DFT results

[r2SCAN] Mg4Au2Sn intermetallic [R-3m]: NN Mg–Au separation = 2.69 Å, NN Mg–Sn separation = 2.98 Å
[r²SCAN+U+rVV10] copper iron bromide (CuFeBr4) [I-4]: electric field gradient V_zz at Cu = -1.15 ×10²¹ V/m², (V_xx − V_yy)/V_zz at the Cu site = 0.00, Cu quadrupolar coupling magnitude = 6.13 MHz, highest Cu NQR frequency = 3.06 MHz, electric field gradient V_zz at Fe = 1.39 ×10²¹ V/m², (V_xx − V_yy)/V_zz at the Fe site = 0.00
[r²SCAN + spin-orbit coupling] Ba8Ga10O5(BO3)12 [P-1]: spin splitting of the valence band = 0.00 meV, α (VB spin splitting) = 0.00 eV Å, conduction-electron spin splitting = 0.00 meV, spin-splitting coefficient α for conduction electrons = 0.00 eV Å
[r²SCAN + spin-orbit coupling] C30H24N6 [P-1]: spin splitting of the valence band = 0.00 meV, α (VB spin splitting) = 0.00 eV Å, conduction-electron spin splitting = 0.00 meV, spin-splitting coefficient α for conduction electrons = 0.00 eV Å